Computed values

V2Rh3Si in Cmmm; r²SCAN; formation energy per atom -0.58 eV atom⁻¹
Cu4Au11Zn9 in Cmmm; r²SCAN; formation energy per atom -0.16 eV atom⁻¹